monoclinic PbCoTaO5 in No. 15; PBE+U; calculated k-mesh bandgap (can be wider than the actual bandgap, values under 0.1 eV given as 0): 1.01 eV
rhombohedral Co2InAsO6 in No. 146; DFT (r2SCAN); calculated k-mesh bandgap (can be wider than the actual bandgap, values under 0.1 eV given as 0): 0.00 eV
tetragonal CsNa2CoF5 in No. 127; DFT (r2SCAN); calculated k-mesh bandgap (can be wider than the actual bandgap, values under 0.1 eV given as 0): 1.98 eV
tetragonal LiNi2AlO4 in No. 129; DFT (r2SCAN); calculated k-mesh bandgap (can be wider than the actual bandgap, values under 0.1 eV given as 0): 0.49 eV
monoclinic Ba5V2BiO10 in No. 8; PBE+U; calculated k-mesh bandgap (can be wider than the actual bandgap, values under 0.1 eV given as 0): 1.21 eV
tetragonal DyYNi4Si4 in No. 123; DFT (PBE) (remark: 4f levels left out); calculated k-mesh bandgap (can be wider than the actual bandgap, values under 0.1 eV given as 0): 0.00 eV
orthorhombic Li2CdCrF7 in No. 46; PBE+U; calculated k-mesh bandgap (can be wider than the actual bandgap, values under 0.1 eV given as 0): 3.64 eV
orthorhombic CoGeVO4 in No. 62; PBE+U; calculated k-mesh bandgap (can be wider than the actual bandgap, values under 0.1 eV given as 0): 0.70 eV
monoclinic BaVSi3O9 in No. 9; PBE+U; calculated k-mesh bandgap (can be wider than the actual bandgap, values under 0.1 eV given as 0): 1.82 eV
tetragonal FeRh2O4 in No. 141; PBE+U; calculated k-mesh bandgap (can be wider than the actual bandgap, values under 0.1 eV given as 0): 1.04 eV
monoclinic CaVPbO5 in No. 12; DFT (r2SCAN); calculated k-mesh bandgap (can be wider than the actual bandgap, values under 0.1 eV given as 0): 0.52 eV
orthorhombic Lu2FeB4 in No. 72; DFT (PBE); calculated k-mesh bandgap (can be wider than the actual bandgap, values under 0.1 eV given as 0): 0.00 eV
hexagonal Sm8FeCd3 in No. 186; DFT (PBE) (remark: 4f levels left out); calculated k-mesh bandgap (can be wider than the actual bandgap, values under 0.1 eV given as 0): 0.00 eV
monoclinic Mn9CrV2O16 in No. 12; DFT (r2SCAN); calculated k-mesh bandgap (can be wider than the actual bandgap, values under 0.1 eV given as 0): 0.12 eV
hexagonal Gd3Pd6Ni2Ga in No. 194; PBE+U; calculated k-mesh bandgap (can be wider than the actual bandgap, values under 0.1 eV given as 0): 0.00 eV
Y6Co2Sn in Immm; DFT (PBE); calculated k-mesh bandgap (can be wider than the actual bandgap, values under 0.1 eV given as 0): 0.00 eV
Ag3Cr2NiO6 in C2/m; PBE+U; calculated k-mesh bandgap (can be wider than the actual bandgap, values under 0.1 eV given as 0): 0.00 eV
monoclinic Mn5FeGa2O12 in No. 8; DFT (r2SCAN); calculated k-mesh bandgap (can be wider than the actual bandgap, values under 0.1 eV given as 0): 0.00 eV
monoclinic KMnFeF6 in No. 15; DFT (r2SCAN); calculated k-mesh bandgap (can be wider than the actual bandgap, values under 0.1 eV given as 0): 0.63 eV
monoclinic HfCrAl in No. 6; DFT (PBE); calculated k-mesh bandgap (can be wider than the actual bandgap, values under 0.1 eV given as 0): 0.00 eV
Co2HfO5 in Cmcm; DFT (r2SCAN); calculated k-mesh bandgap (can be wider than the actual bandgap, values under 0.1 eV given as 0): 0.44 eV
Sr2BiVO6 in I4mm; DFT (r2SCAN); calculated k-mesh bandgap (can be wider than the actual bandgap, values under 0.1 eV given as 0): 1.78 eV
Rb2Co3SnF12 in R-3m; DFT (r2SCAN); calculated k-mesh bandgap (can be wider than the actual bandgap, values under 0.1 eV given as 0): 1.46 eV
hexagonal Ho3Co11B4 in No. 191; DFT (PBE) (remark: 4f levels left out); calculated k-mesh bandgap (can be wider than the actual bandgap, values under 0.1 eV given as 0): 0.00 eV
trigonal MgAgNiF6 in No. 163; PBE+U; calculated k-mesh bandgap (can be wider than the actual bandgap, values under 0.1 eV given as 0): 0.00 eV
monoclinic SrV4O7 in No. 15; DFT (r2SCAN); calculated k-mesh bandgap (can be wider than the actual bandgap, values under 0.1 eV given as 0): 0.41 eV
tetragonal EuGe2P2 in No. 105; PBE+U; calculated k-mesh bandgap (can be wider than the actual bandgap, values under 0.1 eV given as 0): 0.00 eV
cubic GdPt4Ge12 in No. 204; PBE+U; calculated k-mesh bandgap (can be wider than the actual bandgap, values under 0.1 eV given as 0): 0.00 eV
trigonal PrIrCoP2 in No. 154; DFT (PBE) (remark: 4f levels left out); calculated k-mesh bandgap (can be wider than the actual bandgap, values under 0.1 eV given as 0): 0.00 eV
rhombohedral Cr2BiCo3O8 in No. 166; DFT (r2SCAN); calculated k-mesh bandgap (can be wider than the actual bandgap, values under 0.1 eV given as 0): 0.00 eV
orthorhombic Mg2VMn2O8 in No. 31; PBE+U; calculated k-mesh bandgap (can be wider than the actual bandgap, values under 0.1 eV given as 0): 1.26 eV
BaTb2Co2O7 in C2/m; DFT (r2SCAN) (remark: 4f levels left out); calculated k-mesh bandgap (can be wider than the actual bandgap, values under 0.1 eV given as 0): 0.00 eV